Relaxed structures from a DFT study of the aqueous equilibrium [MoO2(C6H5O2)2] + H2O ⇌ [MoO2(C6H4O2)(C6H5O2)(H2O)]⁻ + H⁺; ligand, in any protonation state: catecholate

They can include metastable forms and fragments. Learned potentials proposed many of the starting structures.

A dissolved species (12 C, 11 H, 1 Mo and 7 O atoms, charge -1, singlet), relaxed in B3LYP-D4 in a continuum of water:
31
pbc="F F F"
Mo -0.604 1.483 1.398
O -2.021 0.562 0.475
C -2.357 0.152 -0.771
C -3.276 0.893 -1.526
C -3.675 0.452 -2.791
C -3.145 -0.735 -3.308
C -2.217 -1.471 -2.567
C -1.806 -1.038 -1.3
O -0.898 -1.779 -0.615
H -3.676 1.813 -1.094
H -4.396 1.036 -3.367
H -3.45 -1.09 -4.296
H -1.787 -2.394 -2.964
O 0.271 -0.443 1.331
C 1.589 -0.505 1.579
C 2.371 -1.661 1.559
C 3.74 -1.558 1.855
C 4.316 -0.318 2.157
C 3.534 0.849 2.167
C 2.174 0.746 1.876
O 1.319 1.79 1.826
H 1.912 -2.623 1.323
H 4.36 -2.458 1.847
H 5.382 -0.252 2.385
H 3.97 1.824 2.394
O -0.802 3.113 0.875
O 0.418 1.349 -0.87
O -1.263 1.436 2.982
H -0.494 -1.284 0.153
H 0.678 0.452 -1.133
H -0.167 1.658 -1.58

A dissolved species (12 C, 9 H, 1 Mo and 6 O atoms, charge -1, singlet), relaxed in B3LYP-D4 in a continuum of water:
28
pbc="F F F"
Mo 0.752 -1.838 0.595
O -0.676 -1.103 1.655
C -1.939 -0.671 1.402
C -3.027 -1.521 1.636
C -4.335 -1.07 1.436
C -4.555 0.239 0.994
C -3.473 1.089 0.747
C -2.158 0.647 0.939
O -1.133 1.503 0.693
H -2.825 -2.534 1.99
H -5.176 -1.74 1.629
H -5.573 0.604 0.837
H -3.631 2.111 0.395
O 1.149 0.18 0.405
C 2.089 0.555 -0.492
C 2.486 1.863 -0.759
C 3.486 2.075 -1.723
C 4.067 0.996 -2.4
C 3.66 -0.322 -2.134
C 2.667 -0.53 -1.179
O 2.155 -1.727 -0.825
H 2.026 2.696 -0.222
H 3.812 3.094 -1.943
H 4.844 1.176 -3.146
H 4.102 -1.172 -2.659
O 1.644 -2.681 1.791
O -0.183 -2.954 -0.313
H -0.258 1.032 0.651

A dissolved species (12 C, 9 H, 1 Mo and 6 O atoms, charge -1, singlet), relaxed in B3LYP-D4 in a continuum of water:
28
pbc="F F F"
Mo -1.731 -0.422 -0.908
O -0.912 -2.209 -0.804
C -0.138 -2.547 0.239
C 0.589 -3.737 0.338
C 1.326 -3.969 1.504
C 1.332 -3.023 2.544
C 0.61 -1.829 2.445
C -0.128 -1.579 1.278
O -0.844 -0.498 1.014
H 0.567 -4.459 -0.48
H 1.899 -4.893 1.606
H 1.915 -3.221 3.447
H 0.618 -1.091 3.25
O 0.045 0.283 -1.522
C 0.288 1.596 -1.372
C 1.487 2.248 -1.659
C 1.557 3.635 -1.455
C 0.452 4.349 -0.977
C -0.756 3.694 -0.688
C -0.825 2.317 -0.888
O -1.909 1.543 -0.669
H 2.342 1.681 -2.032
H 2.49 4.161 -1.673
H 0.526 5.429 -0.824
H -1.627 4.238 -0.314
O -2.393 -0.84 -2.426
O -3.408 -0.528 0.037
H -3.372 -0.328 0.986

A dissolved species (12 C, 11 H, 1 Mo and 7 O atoms, charge -1, singlet), relaxed in B3LYP-D4 in a continuum of water:
31
pbc="F F F"
Mo -2.011 1.009 2.177
O -1.186 -2.158 -0.983
C -0.053 -1.896 -0.271
C 1.172 -2.419 -0.679
C 2.329 -2.139 0.06
C 2.255 -1.346 1.21
C 1.025 -0.82 1.62
C -0.134 -1.078 0.88
O -1.344 -0.579 1.181
H 1.212 -3.037 -1.579
H 3.288 -2.548 -0.266
H 3.156 -1.13 1.789
H 0.949 -0.188 2.509
O -0.888 1.962 0.82
C -0.507 1.627 -0.428
C -1.395 1.212 -1.427
C -0.915 0.877 -2.698
C 0.454 0.953 -2.974
C 1.351 1.379 -1.985
C 0.873 1.717 -0.721
O 1.733 2.129 0.253
H -2.458 1.142 -1.189
H -1.614 0.548 -3.471
H 0.832 0.685 -3.963
H 2.423 1.445 -2.185
O -1.57 2.212 3.325
O -2.291 -0.3 3.61
O -3.596 1.324 1.608
H -2.381 -1.212 3.294
H 1.209 2.283 1.06
H -1.916 -1.657 -0.576

A dissolved species (12 C, 9 H, 1 Mo and 6 O atoms, charge -1, singlet), relaxed in B3LYP-D4 in a continuum of water:
28
pbc="F F F"
Mo -0.914 -1.639 1.303
O -2.123 -0.983 -0.054
C -2.252 0.159 -0.765
C -2.027 0.159 -2.149
C -2.192 1.328 -2.894
C -2.583 2.509 -2.252
C -2.804 2.521 -0.873
C -2.642 1.355 -0.117
O -2.895 1.409 1.22
H -1.723 -0.778 -2.621
H -2.015 1.316 -3.972
H -2.716 3.43 -2.826
H -3.108 3.436 -0.359
O 0.856 -2.01 2.136
C 1.97 -1.483 1.585
C 3.265 -1.615 2.08
C 4.316 -1.008 1.371
C 4.064 -0.292 0.195
C 2.757 -0.163 -0.303
C 1.714 -0.761 0.402
O 0.409 -0.728 0.061
H 3.447 -2.178 2.998
H 5.338 -1.1 1.746
H 4.892 0.174 -0.345
H 2.549 0.393 -1.22
O -1.572 -0.779 2.651
O -1.42 -3.281 1.311
H -2.589 0.61 1.692

A dissolved species (12 C, 11 H, 1 Mo and 7 O atoms, charge -1, singlet), relaxed in B3LYP-D4 in a continuum of water:
31
pbc="F F F"
Mo -0.821 0.157 1.762
O -1.716 -1.031 0.531
C -2.053 -1.099 -0.773
C -1.493 -2.083 -1.599
C -1.869 -2.181 -2.941
C -2.811 -1.287 -3.465
C -3.37 -0.298 -2.651
C -2.999 -0.193 -1.307
O -3.581 0.775 -0.543
H -0.764 -2.77 -1.163
H -1.427 -2.953 -3.575
H -3.114 -1.357 -4.512
H -4.103 0.409 -3.047
O 0.92 -0.712 1.043
C 2.067 -0.073 1.313
C 3.342 -0.472 0.905
C 4.451 0.303 1.282
C 4.287 1.464 2.047
C 3.007 1.876 2.451
C 1.907 1.104 2.081
O 0.624 1.39 2.386
H 3.462 -1.379 0.307
H 5.452 -0.007 0.971
H 5.158 2.059 2.331
H 2.861 2.782 3.044
O -1.978 1.453 1.817
O -0.276 1.345 -0.37
O -1.062 -0.751 3.197
H -3.117 0.902 0.309
H 0.029 0.776 -1.094
H -1.015 1.853 -0.739

A dissolved species (12 C, 9 H, 1 Mo and 6 O atoms, charge -1, singlet), relaxed in B3LYP-D4 in a continuum of water:
28
pbc="F F F"
Mo 1.238 1.231 1.005
O 1.071 2.18 -0.71
C -0.076 2.137 -1.407
C -0.247 2.662 -2.69
C -1.512 2.571 -3.281
C -2.577 1.961 -2.596
C -2.406 1.43 -1.313
C -1.142 1.508 -0.71
O -0.806 1.038 0.48
H 0.594 3.135 -3.203
H -1.671 2.978 -4.282
H -3.557 1.897 -3.075
H -3.232 0.951 -0.781
O 0.933 -0.187 2.366
C 0.903 -1.472 1.956
C 0.61 -2.574 2.757
C 0.632 -3.849 2.169
C 0.942 -4.008 0.813
C 1.24 -2.898 0.007
C 1.218 -1.63 0.589
O 1.489 -0.47 -0.031
H 0.371 -2.436 3.813
H 0.403 -4.725 2.781
H 0.952 -5.008 0.371
H 1.483 -3.01 -1.052
O 2.868 1.731 1.097
O 0.615 2.448 2.363
H -0.334 2.408 2.565

A dissolved species with 12 outer waters (12 C, 35 H, 1 Mo and 19 O atoms, charge -1, singlet), relaxed in B3LYP-D4 in a continuum of water:
67
pbc="F F F"
Mo -0.654 1.477 0.721
O -2.059 0.473 -0.133
C -2.374 -0.084 -1.321
C -3.318 0.536 -2.152
C -3.683 -0.044 -3.371
C -3.099 -1.253 -3.768
C -2.156 -1.875 -2.947
C -1.786 -1.302 -1.726
O -0.86 -1.949 -0.959
H -3.755 1.48 -1.822
H -4.422 0.45 -4.006
H -3.376 -1.714 -4.719
H -1.685 -2.815 -3.242
O 0.192 -0.487 0.913
C 1.513 -0.53 1.163
C 2.278 -1.691 1.272
C 3.647 -1.573 1.561
C 4.236 -0.313 1.725
C 3.469 0.856 1.603
C 2.108 0.738 1.328
O 1.256 1.784 1.223
H 1.804 -2.666 1.142
H 4.255 -2.476 1.657
H 5.303 -0.235 1.946
H 3.914 1.845 1.73
O -0.857 3.073 0.097
O 0.416 1.156 -1.373
O -1.363 1.534 2.279
H -0.503 -1.379 -0.211
H 0.871 0.308 -1.569
H -0.062 1.378 -2.209
O -0.579 4.238 -4.176
H -0.593 3.25 -4.179
H -1.009 4.499 -5.003
O 1.362 2.255 4.114
H 1.646 1.329 4.316
H 1.163 2.241 3.16
O -1.725 -4 0.73
H -1.428 -3.386 0.022
H -1.089 -4.73 0.71
O 3.761 3.61 4.262
H 2.901 3.127 4.201
H 4.33 3.169 3.615
O -1.298 -2.007 2.619
H -1.441 -2.805 2.057
H -0.781 -1.405 2.033
O 0.536 -2.347 4.612
H -0.135 -2.272 3.886
H 1.017 -3.167 4.425
O -2.267 4.459 -1.926
H -1.687 4.422 -2.718
H -1.762 3.992 -1.23
O 1.519 -1.26 -2.235
H 0.812 -1.788 -1.808
H 2.356 -1.609 -1.893
O 2.323 -0.266 4.678
H 2.956 -0.429 3.96
H 1.675 -1.012 4.619
O 0.728 -0.568 -4.788
H 0.139 -1.268 -5.109
H 1.068 -0.901 -3.925
O -0.711 1.537 -3.842
H -1.632 1.237 -3.767
H -0.224 0.786 -4.271
O -3.814 -0.824 2.644
H -4.442 -1.556 2.724
H -2.927 -1.255 2.649

A dissolved species with 12 outer waters (12 C, 35 H, 1 Mo and 19 O atoms, charge -1, singlet), relaxed in B3LYP-D4 in a continuum of water:
67
pbc="F F F"
Mo -0.889 -0.198 1.658
O -2.443 -0.858 0.752
C -2.843 -1.227 -0.486
C -3.657 -0.372 -1.238
C -4.089 -0.745 -2.514
C -3.702 -1.983 -3.042
C -2.894 -2.843 -2.293
C -2.459 -2.48 -1.014
O -1.695 -3.354 -0.306
H -3.934 0.592 -0.806
H -4.724 -0.07 -3.092
H -4.03 -2.283 -4.04
H -2.588 -3.814 -2.691
O -0.355 -2.241 1.631
C 0.944 -2.521 1.824
C 1.526 -3.788 1.752
C 2.907 -3.91 1.97
C 3.69 -2.784 2.25
C 3.11 -1.508 2.317
C 1.738 -1.389 2.102
O 1.054 -0.22 2.109
H 0.905 -4.658 1.529
H 3.373 -4.897 1.918
H 4.765 -2.894 2.417
H 3.709 -0.62 2.529
O -0.853 1.468 1.18
O 0.099 -0.452 -0.502
O -1.54 -0.146 3.252
H -1.215 -2.927 0.466
H 0.632 -1.248 -0.77
H -0.382 -0.18 -1.319
O 1.698 -2.331 -1.541
H 1.252 -3.203 -1.647
H 1.625 -1.886 -2.416
O -1.389 2.663 -1.347
H -0.561 3.196 -1.387
H -1.318 2.223 -0.475
O 0.504 3.822 1.647
H -0.05 3.028 1.477
H 0.176 4.161 2.515
O 2.637 2.051 1.93
H 1.972 2.776 1.901
H 2.097 1.253 2.122
O -0.501 4.445 4.127
H -1.061 5.235 4.169
H -1.125 3.684 4.233
O 1.106 3.901 -1.102
H 0.946 4.11 -0.157
H 1.545 3.012 -1.069
O 1.341 -0.746 -3.793
H 0.513 -0.279 -3.539
H 1.141 -1.173 -4.639
O 0.295 -4.722 -1.641
H -0.012 -4.966 -2.526
H -0.486 -4.311 -1.204
O -0.965 0.48 -2.869
H -1.158 1.341 -2.408
H -1.831 0.079 -3.047
O 2.238 1.42 -0.773
H 1.494 0.787 -0.672
H 2.509 1.618 0.153
O -2.222 2.305 4.415
H -3.081 2.527 4.023
H -1.974 1.448 4.001
O 2.724 5.786 -2.292
H 2.17 5.102 -1.843
H 3.591 5.718 -1.866

A dissolved species with 12 outer waters (12 C, 33 H, 1 Mo and 18 O atoms, charge -1, singlet), relaxed in B3LYP-D4 in a continuum of water:
64
pbc="F F F"
Mo 0.763 -0.673 1.508
O -0.816 0.117 2.278
C -1.958 0.737 1.899
C -3.161 0.02 1.85
C -4.353 0.656 1.497
C -4.343 2.02 1.18
C -3.145 2.74 1.216
C -1.943 2.114 1.572
O -0.804 2.852 1.598
H -3.139 -1.042 2.098
H -5.284 0.087 1.466
H -5.269 2.528 0.901
H -3.121 3.803 0.965
O 1.381 1.377 1.422
C 2.355 1.651 0.535
C 2.854 2.923 0.249
C 3.897 3.049 -0.682
C 4.426 1.92 -1.318
C 3.918 0.641 -1.04
C 2.883 0.517 -0.116
O 2.287 -0.655 0.209
H 2.435 3.795 0.756
H 4.298 4.04 -0.909
H 5.239 2.03 -2.04
H 4.315 -0.248 -1.535
O 1.586 -1.077 2.956
O 0.205 -2.174 0.889
H 0.019 2.289 1.581
O -3.49 0.861 -1.981
H -3.204 -0.042 -1.7
H -3.566 1.363 -1.153
O -0.939 -5.073 -0.359
H -1.22 -5.93 -0.714
H -0.74 -4.505 -1.156
O 1.789 -1.936 -2.235
H 1.491 -1.094 -2.635
H 1.988 -1.669 -1.312
O 1.305 -5.285 1.274
H 1.557 -6.22 1.27
H 0.516 -5.237 0.686
O 2.318 2.161 3.877
H 2.038 3.08 4.001
H 1.886 1.879 3.036
O -0.55 -3.381 -2.415
H -1.222 -2.722 -2.126
H 0.311 -2.902 -2.326
O -2.346 -1.542 -1.294
H -2.644 -2.147 -0.574
H -1.614 -1.008 -0.908
O -0.351 0.176 -0.496
H -0.847 1.004 -0.404
H 0.197 0.31 -1.316
O -2.949 -3.444 0.626
H -2.288 -4.112 0.32
H -3.811 -3.872 0.517
O 0.86 0.648 -2.842
H 0.045 1.061 -3.233
H 1.522 1.353 -2.772
O -1.505 1.632 -3.724
H -2.211 1.407 -3.066
H -1.537 2.597 -3.809
O 4.917 2.105 2.826
H 4.747 2.307 1.893
H 4.022 2.138 3.237

A dissolved species with 12 outer waters (12 C, 33 H, 1 Mo and 18 O atoms, charge -1, singlet), relaxed in B3LYP-D4 in a continuum of water:
64
pbc="F F F"
Mo 0.687 -0.494 0.809
O -0.918 0 1.726
C -2.206 0.159 1.318
C -3.117 -0.895 1.454
C -4.449 -0.726 1.067
C -4.87 0.501 0.542
C -3.96 1.552 0.394
C -2.622 1.389 0.767
O -1.757 2.431 0.611
H -2.762 -1.839 1.872
H -5.156 -1.551 1.18
H -5.91 0.643 0.24
H -4.271 2.512 -0.024
O 0.73 1.539 0.54
C 1.631 2.044 -0.334
C 1.822 3.394 -0.617
C 2.821 3.746 -1.54
C 3.599 2.763 -2.163
C 3.397 1.402 -1.884
C 2.407 1.058 -0.967
O 2.072 -0.204 -0.606
H 1.211 4.15 -0.119
H 2.99 4.8 -1.77
H 4.373 3.054 -2.877
H 3.994 0.625 -2.366
O 1.675 -1.054 2.092
O 0.027 -1.836 -0.05
H -0.808 2.125 0.613
O 1.785 0.919 4.204
H 1.758 0.189 3.557
H 0.838 1.166 4.354
O 2.885 -4.238 -1.796
H 3.171 -4.831 -2.507
H 2.693 -3.372 -2.241
O 2.092 -1.852 -2.88
H 2.016 -1.29 -2.079
H 1.174 -2.118 -3.106
O -1.328 3.81 3.056
H -1.553 3.415 2.189
H -0.446 4.235 2.916
O -0.484 -2.947 -3.397
H -0.286 -3.547 -2.641
H -1.092 -2.277 -3.006
O 0.217 -4.429 -1.09
H 1.18 -4.483 -1.302
H 0.121 -3.589 -0.595
O -2.122 -4.789 -4.631
H -1.649 -5.19 -5.375
H -1.523 -4.074 -4.302
O 1.147 4.959 2.685
H 1.832 4.244 2.757
H 1.342 5.568 3.413
O -1.736 -6.166 -2.162
H -1.068 -5.575 -1.757
H -1.907 -5.766 -3.041
O -1.94 -1.058 -1.974
H -2.834 -1.261 -1.66
H -1.358 -1.269 -1.216
O 2.963 2.932 2.818
H 3.761 3.178 3.308
H 2.551 2.197 3.345
O -0.827 1.646 4.627
H -1.027 2.448 4.076
H -0.976 1.926 5.542
